Computed values

Calculations on C on O's site next to Hf on Al's site in alpha-Al2O3 [R-3c] (charge 0, spin 1/2, about C1 symmetry, nucleus: O with 4 Al at 1.87 to 1.94 Å, 2.83 Å from the atom with the most spin) with PBEsol on HSE06 geometries yield a ¹⁷O Fermi contact term of -3.90 MHz, a ¹⁷O dipolar hyperfine coupling T (A∥ = a_iso + 2T) of -2.09 MHz and a spin density integrated over the atom's Voronoi cell of 0.012 electrons. Calculations on the carbon–titanium complex (C_O–Ti_Hf) in HZO [No. 7] (polar orthorhombic phase, Hf and Zr in alternate (001) planes, charge -1, spin 1/2, on the O site with 2 Hf and 1 Zr at a mean 2.11 Å, about C1 symmetry, nucleus: O with 1 Hf at 2.07 Å, 2 Zr at 2.08 to 2.19 Å and 1 Ti at 2.42 Å, 2.79 Å from the atom with the most spin) with DD-PBE0 on HSE06 geometries (remark: this charge is never the stable one) yield a ¹⁷O Fermi contact term of -20.0 MHz, a ¹⁷O dipolar hyperfine coupling T (A∥ = a_iso + 2T) of -4.63 MHz, an electric quadrupole interaction constant eQV_zz/h of O-17 of -1.38 MHz and a spin density integrated over the atom's Voronoi cell of 0.034 electrons. With HSE, we obtain for Sr on Hf's site next to interstitial Cu in monoclinic HfO2 [P21/c] (charge 0, spin 1/2, about C1 symmetry, nucleus: O with 1 Cu at 1.90 Å, 2 Hf at 2.11 to 2.12 Å and 1 Sr at 2.42 Å, 1.9 Å from the atom with the most spin) a ¹⁷O Fermi contact term of -29.7 MHz, a ¹⁷O dipolar hyperfine coupling T (A∥ = a_iso + 2T) of -16.4 MHz, an electric quadrupole interaction constant eQV_zz/h of O-17 of 4.68 MHz, a nuclear quadrupole coupling asymmetry η of 0.86, a spin density integrated over the atom's Voronoi cell of 0.091 electrons and a local s-channel spin population (PAW-sphere projection) of 0.004 electrons. With HSE, we obtain for ruthenium replacing zirconium (Ru_Zr) in monoclinic zirconium dioxide (charge 0, spin 1, about C1 symmetry, nucleus: O with 1 Ru at 2.02 Å and 2 Zr at 2.12 to 2.18 Å, 2.02 Å from the atom with the most spin) a ¹⁷O Fermi contact term of -1.31 MHz, a ¹⁷O dipolar hyperfine coupling T (A∥ = a_iso + 2T) of -5.51 MHz, an electric quadrupole interaction constant eQV_zz/h of O-17 of -4.99 MHz, a nuclear quadrupole coupling asymmetry η of 0.22, a spin density integrated over the atom's Voronoi cell of 0.052 electrons and a N_p↑ − N_p↓ in the atom's PAW sphere of 0.034 electrons.